Computed values

LaCrO3 (Pnma), temperature: 600, mass of: La, mass: 52.0 by Boltzmann equation in r²SCAN+U, with La's mass set to 52 (remark: without scattering by spins) → κ_ph along b (600 K, Peierls–Boltzmann equation, r²SCAN+U, mass substitution on one element) 3.36 W/m-K, lattice thermal conductivity along the c axis at 600 K (BTE, r2SCAN+U, one element's mass altered) 4.41 W/m-K